Simulation summary

According to r2SCAN+D3(BJ), iodine-site selenium (2-fold site) in I4 Po1 (#2) (1 out of 24) has a net spin magnetic moment per cell of 1 μB and a maximum spin magnetic moment on a single atom of 0.491 μB.
At the r2SCAN+rVV10 level, Sn substituting for V in NiVO4 (Imma) (1 in 6) shows a net spin magnetic moment per cell of 5 μB and a maximum spin magnetic moment on a single atom of 0.888 μB.
According to r2SCAN meta-GGA, oxygen-site nitrogen (site 1 of 3) in Al1 Hf1 Nb1 O6 (#102) (with 8.33% nitrogen) has a net spin magnetic moment per cell of 1 μB and a maximum spin magnetic moment on a single atom of 0.692 μB.
According to DFT (PBEsol), copper-site titanium in chalcopyrite CuInTe2 (1 out of 8) (remark: doubtful: the moment doesn't fit the electron count, so bands are partly filled on this k-mesh) has a net spin magnetic moment per cell of 2.185 μB and a maximum spin magnetic moment on a single atom of 1.215 μB.
According to DFT (PBEsol), tellurium-site antimony in Ca2 Cl2 Te1 (#164) (1 out of 6) (remark: doubtful: the moment doesn't fit the electron count, so bands are partly filled on this k-mesh) has a net spin magnetic moment per cell of 0.556 μB and a maximum spin magnetic moment on a single atom of 0.220 μB.
According to DFT (PBEsol), tin-site indium in H1 K1 Sn1 (#2) (1 out of 12) (remark: doubtful) has a net spin magnetic moment per cell of 0.500 μB and a maximum spin magnetic moment on a single atom of 0.010 μB.
According to r2SCAN meta-GGA, a neutral magnesium vacancy defect (site 3 of 3) in Cd1 Mg3 O7 Zn3 (#8) (28-atom supercell) has a net spin magnetic moment per cell of 2 μB and a maximum spin magnetic moment on a single atom of 0.464 μB.
At the r2SCAN+D3(BJ) level, Nb substituting for Si (site 2 of 2) in SiSe2 (P21/c) (1 in 8) shows a net spin magnetic moment per cell of 1 μB and a maximum spin magnetic moment on a single atom of 0.748 μB.
At the r2SCAN+rVV10 level, manganese-site iron in Cs2 Mn1 Sn1 Te4 (#2) (1 out of 4) shows a net spin magnetic moment per cell of 19 μB and a maximum spin magnetic moment on a single atom of 4.503 μB.
According to r2SCAN meta-GGA, a neutral tin vacancy defect in Pb1 Rb4 Sn1 Zn2 (#38) (32-atom supercell) (remark: doubtful: the moment doesn't fit the electron count, so bands are partly filled on this k-mesh) has a net spin magnetic moment per cell of 1.251 μB and a maximum spin magnetic moment on a single atom of 0.047 μB.
According to DFT (PBEsol), oxygen-site phosphorus (next to 3 Mg and 1 Zn) in ordered Mg0.5Zn0.5O (#26) (1 out of 16) has a net spin magnetic moment per cell of 1 μB and a maximum spin magnetic moment on a single atom of 0.374 μB.
According to optB86b-vdW, Zr substituting for Sc (site 1 of 2) in MgSc2GeO6 (R3) (1 in 14) (remark: doubtful: the moment doesn't fit the electron count, so bands are partly filled on this k-mesh) has a net spin magnetic moment per cell of 0.872 μB and a maximum spin magnetic moment on a single atom of 0.379 μB.
At the PBEsol+U level, Ba substituting for La in La3Fe5O12 (Ia-3d) (1 in 12) shows a net spin magnetic moment per cell of 99 μB and a maximum spin magnetic moment on a single atom of 4.322 μB.
At the DFT (PBEsol) level, neutral gold on the iodine site (site 1 of 2) in Au1 I4 O12 Rb1 (#5) (36-atom supercell) shows a net spin magnetic moment per cell of 2 μB and a maximum spin magnetic moment on a single atom of 0.659 μB.
At the mTASK level, oxygen-site bromine (site 2 of 3) in Al4 C1 O4 (#36) (1 out of 16) shows a net spin magnetic moment per cell of 0.997 μB and a maximum spin magnetic moment on a single atom of 0.066 μB.
According to vdW-DF, chromium-site nickel in Cr1 H1 O2 (#7) (1 out of 12) (remark: doubtful: the moment doesn't fit the electron count, so bands are partly filled on this k-mesh) has a net spin magnetic moment per cell of 1.19 μB and a maximum spin magnetic moment on a single atom of 2.701 μB.
According to rVV10, a neutral Po-on-Sc antisite in ScPoBr (Pmmn) (24-atom cell) (remark: doubtful) has a net spin magnetic moment per cell of 0.333 μB and a maximum spin magnetic moment on a single atom of 0.102 μB.
According to r2SCAN+D3(BJ)-ATM, a neutral Mo-on-Na antisite in Na2MoF6 (P-31m) (27-atom cell) has a net spin magnetic moment per cell of 11 μB and a maximum spin magnetic moment on a single atom of 2.027 μB.
At the DFT (PBEsol) level, bismuth-site silver in rhombohedral Ba2BiTaO6 (1 out of 4) (remark: doubtful: the moment doesn't fit the electron count, so bands are partly filled on this k-mesh) shows a net spin magnetic moment per cell of 0.829 μB and a maximum spin magnetic moment on a single atom of 0.433 μB.
At the rVV10 level, neutral selenium on the gallium site (site 1 of 4) in ordered Ga0.5Al0.5Se0.875S0.125 (#156) (48-atom supercell) (remark: doubtful: the moment doesn't fit the electron count, so bands are partly filled on this k-mesh) shows a net spin magnetic moment per cell of 0.875 μB and a maximum spin magnetic moment on a single atom of 0.194 μB.
According to DFT (PBEsol), barium-site lutetium (8-fold site) in Ba6 Ni5 O15 (#155) (1 out of 6) has a net spin magnetic moment per cell of 5.001 μB and a maximum spin magnetic moment on a single atom of 1.686 μB.
According to DFT-LDA, oxygen-site chlorine in Al2 C1 N1 O1 Sc1 (#166) (1 out of 8) (remark: doubtful) has a net spin magnetic moment per cell of 0.000 μB and a maximum spin magnetic moment on a single atom of 0.000 μB.
According to DFT (PBEsol), Ru substituting for Cu in stannite Cu2ZnGeSe4 (I-42m) (1 in 8) (remark: doubtful) has a net spin magnetic moment per cell of 0.406 μB and a maximum spin magnetic moment on a single atom of 0.188 μB.
According to r2SCAN+D3(BJ)-ATM, zirconium-site cadmium in scheelite-type ZrGeO4 (1 out of 4) has a net spin magnetic moment per cell of 2 μB and a maximum spin magnetic moment on a single atom of 0.268 μB.